1. a-TiO₂ with an OH site density of 4.1 sites/nm², TiCl4 adsorbed on a full inhibitor layer of bis(dimethylamino)dimethylsilane (bound by SiMe2(NMe2)2 + H* → SiC4H12N* + C2H7N; 2.0 per nm²), less one molecule per cell,, A = 1.46 nm² per cell: transition-state theory on r2SCAN+rVV10 (remark: not checked against measurements; one patch of a glass that a learned potential made; with estimated vibrations) k_B T² d ln k_des/dT for molecular desorption at 250 °C 1.04 eV, log10 of the pre-exponential factor for molecular desorption in s⁻¹ at 250 °C 17.1, log10 k_des (k_des in s⁻¹) for desorption of the intact molecule at 150 °C 4.7, log10 k_des (k_des in s⁻¹) for desorption of the intact molecule at 250 °C 7.0, log10 k_des (k_des in s⁻¹) for desorption of the intact molecule at 350 °C 8.6
2. amorphous Si3N4 with 4.3 NH2 and 4.3 NH per nm², Mo(CO)6 adsorbed on a full inhibitor layer of benzenethiol (bound by PhSH + NH2* → C6H5S* + NH3; 3.4 per nm²), 1.16 nm² cell: transition-state theory on ωB97M-V//r2SCAN+rVV10 (remark: not checked against measurements; one patch of a glass that a learned potential made; the slab has a lower form; with estimated vibrations) k_B T² d ln k_des/dT for molecular desorption at 250 °C 0.43 eV, log10 k_des (k_des in s⁻¹) for desorption of the intact molecule at 150 °C 11.3, log10 k_des (k_des in s⁻¹) for desorption of the intact molecule at 250 °C 12.3, log10 k_des (k_des in s⁻¹) for desorption of the intact molecule at 350 °C 12.9
3. tungsten (110) surface with an ordered (2×1) oxygen adlayer in three-fold hollows at half-monolayer coverage, MoF6 adsorbed, A = 1.13 nm² per cell: transition-state theory on r2SCAN+rVV10 (remark: not checked against measurements; includes a rearrangement of the surface) k_B T² d ln k_des/dT for molecular desorption at 250 °C 1.81 eV, log10 of the pre-exponential factor for molecular desorption in s⁻¹ at 250 °C 17.0, log10 k_des (k_des in s⁻¹) for desorption of the intact molecule at 150 °C -4.6, log10 k_des (k_des in s⁻¹) for desorption of the intact molecule at 250 °C -0.5, log10 k_des (k_des in s⁻¹) for desorption of the intact molecule at 350 °C 2.3, log10 k_des (k_des in s⁻¹) for desorption of the intact molecule at 450 °C 4.3
4. clean (0001) surface of ruthenium, HfCl4 adsorbed on a full inhibitor layer of C6H6 (bound by C6H6 → C6H6*; 2.5 per nm²), less one molecule per cell,, A = 1.57 nm² per cell: transition-state theory on optB88-vdW//r2SCAN+rVV10 (remark: not checked against measurements; the inhibitors move aside, over an unknown barrier; with estimated vibrations) k_B T² d ln k_des/dT for molecular desorption at 250 °C 2.27 eV, log10 k_des (k_des in s⁻¹) for desorption of the intact molecule at 150 °C -10.1, log10 k_des (k_des in s⁻¹) for desorption of the intact molecule at 250 °C -4.9, log10 k_des (k_des in s⁻¹) for desorption of the intact molecule at 350 °C -1.4
5. amorphous Al2O3 with 7.2 OH per nm², W(CO)6 adsorbed, 1.11 nm² cell: transition-state theory on HSE06-D3(BJ)//r2SCAN+rVV10 (remark: not checked against measurements; includes a surface proton's move; one patch of a glass that a learned potential made; the slab has a lower form) k_B T² d ln k_des/dT for molecular desorption at 250 °C 0.79 eV, log10 k_des (k_des in s⁻¹) for desorption of the intact molecule at 150 °C 7.8, log10 k_des (k_des in s⁻¹) for desorption of the intact molecule at 250 °C 9.7, log10 k_des (k_des in s⁻¹) for desorption of the intact molecule at 350 °C 10.9, log10 k_des (k_des in s⁻¹) for desorption of the intact molecule at 450 °C 11.7
6. SiO₂(101) (α-cristobalite, 4.9 single SiOH/nm²), bis(ethylcyclopentadienyl)ruthenium adsorbed on a full inhibitor layer of (dimethylamino)trimethylsilane (bound by SiMe3(NMe2) + H* → SiC3H9* + C2H7N; 2.5 per nm²), less one molecule per cell,, A = 1.63 nm² per cell: transition-state theory on rev-vdW-DF2//r2SCAN+rVV10 (remark: not checked against measurements; with estimated vibrations) k_B T² d ln k_des/dT for molecular desorption at 250 °C 0.63 eV, log10 k_des (k_des in s⁻¹) for desorption of the intact molecule at 150 °C 10.7, log10 k_des (k_des in s⁻¹) for desorption of the intact molecule at 250 °C 12.2
7. amorphous HfO2 with 6.7 OH per nm², HfCl4 adsorbed on a full inhibitor layer of (dimethylamino)trimethylsilane (bound by SiMe3(NMe2) + H* → SiC3H9* + C2H7N; 2.5 per nm²), less one molecule per cell,, 1.19 nm² cell: transition-state theory on ωB97M-V//r2SCAN+rVV10 (remark: not checked against measurements; one patch of a glass that a learned potential made; with estimated vibrations) k_B T² d ln k_des/dT for molecular desorption at 250 °C 2.59 eV, log10 k_des (k_des in s⁻¹) for desorption of the intact molecule at 150 °C -12.7, log10 k_des (k_des in s⁻¹) for desorption of the intact molecule at 250 °C -6.8, log10 k_des (k_des in s⁻¹) for desorption of the intact molecule at 350 °C -2.8
8. native cobalt oxide, modelled as wurtzite CoO(0001) with 5.7 bridging OH/nm², MoOF4 adsorbed, A = 1.40 nm² per cell: transition-state theory on HSE06-D3(BJ)//r2SCAN+rVV10 (remark: not checked against measurements; includes a rearrangement of the surface) k_B T² d ln k_des/dT for molecular desorption at 250 °C 2.73 eV, log10 k_des (k_des in s⁻¹) for desorption of the intact molecule at 150 °C -14.9, log10 k_des (k_des in s⁻¹) for desorption of the intact molecule at 250 °C -8.7, log10 k_des (k_des in s⁻¹) for desorption of the intact molecule at 350 °C -4.5, log10 k_des (k_des in s⁻¹) for desorption of the intact molecule at 450 °C -1.5
9. amorphous Ta2O5 with 4.7 OH per nm², MoCl5 adsorbed on a full inhibitor layer of butanethiol (bound by BuSH + OH* → C4H9S* + H2O; 3.1 per nm²), 1.27 nm² cell: transition-state theory on HSE06-D3(BJ)//r2SCAN+rVV10 (remark: not checked against measurements; one patch of a glass that a learned potential made; other bonds change too; the slab has a lower form; with estimated vibrations) k_B T² d ln k_des/dT for molecular desorption at 400 °C 1.35 eV, log10 k_des (k_des in s⁻¹) for desorption of the intact molecule at 250 °C 3.9, log10 k_des (k_des in s⁻¹) for desorption of the intact molecule at 400 °C 6.8, log10 k_des (k_des in s⁻¹) for desorption of the intact molecule at 550 °C 8.6
10. bare Pt(111), tetrakis(tert-butoxo)hafnium adsorbed, 1.67 nm² cell: transition-state theory on optB88-vdW//r2SCAN+rVV10 (remark: not checked against measurements; its electronic state is in doubt) k_B T² d ln k_des/dT for molecular desorption at 250 °C 2.33 eV, log10 k_des (k_des in s⁻¹) for desorption of the intact molecule at 150 °C -5.5, log10 k_des (k_des in s⁻¹) for desorption of the intact molecule at 250 °C -0.2, log10 k_des (k_des in s⁻¹) for desorption of the intact molecule at 350 °C 3.4, log10 k_des (k_des in s⁻¹) for desorption of the intact molecule at 450 °C 6.0
11. bare Mo(110), MoCl5 adsorbed on a full inhibitor layer of hexanethiol (bound by HexSH → C6H13* + S* + ½ H2; 2.6 per nm²), less one molecule per cell,, 1.54 nm² cell: transition-state theory on rev-vdW-DF2//r2SCAN+rVV10 (remark: not checked against measurements; its electronic state is in doubt; with estimated vibrations) k_B T² d ln k_des/dT for molecular desorption at 400 °C 5.77 eV, log10 k_des (k_des in s⁻¹) for desorption of the intact molecule at 250 °C -37.5, log10 k_des (k_des in s⁻¹) for desorption of the intact molecule at 400 °C -25.1, log10 k_des (k_des in s⁻¹) for desorption of the intact molecule at 550 °C -17.3
12. bare Cu(111), RuO4 adsorbed on a full inhibitor layer of diethyl sulfide (bound by Et2S → C4H9S* + ½ H2; 2.7 per nm²), 1.48 nm² cell: transition-state theory on rev-vdW-DF2//r2SCAN+rVV10 (remark: not checked against measurements; the inhibitors move aside, over an unknown barrier; with estimated vibrations) k_B T² d ln k_des/dT for molecular desorption at 250 °C 2.63 eV, log10 k_des (k_des in s⁻¹) for desorption of the intact molecule at 150 °C -14.4, log10 k_des (k_des in s⁻¹) for desorption of the intact molecule at 250 °C -8.4, log10 k_des (k_des in s⁻¹) for desorption of the intact molecule at 350 °C -4.3
13. native oxide of tungsten, modeled as amorphous WO₃ with 4.1 OH per nm², (dimethylamino)trimethylsilane adsorbed, A = 1.46 nm² per cell: transition-state theory on r2SCAN+rVV10 (remark: not checked against measurements; one patch of a glass that a learned potential made) k_B T² d ln k_des/dT for molecular desorption at 250 °C 0.74 eV, log10 of the pre-exponential factor for molecular desorption in s⁻¹ at 250 °C 19.6, log10 k_des (k_des in s⁻¹) for desorption of the intact molecule at 150 °C 10.7, log10 k_des (k_des in s⁻¹) for desorption of the intact molecule at 250 °C 12.4
14. clean (0001) surface of cobalt, MoO2Br2 adsorbed, A = 0.84 nm² per cell: transition-state theory on rev-vdW-DF2//r2SCAN+rVV10 (remark: this method missed its lab check on desorption; the adsorbed molecule has a nearly broken bond) k_B T² d ln k_des/dT for molecular desorption at 250 °C 2.48 eV, log10 k_des (k_des in s⁻¹) for desorption of the intact molecule at 150 °C -12.2, log10 k_des (k_des in s⁻¹) for desorption of the intact molecule at 250 °C -6.5, log10 k_des (k_des in s⁻¹) for desorption of the intact molecule at 350 °C -2.7, log10 k_des (k_des in s⁻¹) for desorption of the intact molecule at 450 °C 0.1